Computed values

NiV2Se4 (C2/m) by r²SCAN+rVV10 => bulk modulus 77 GPa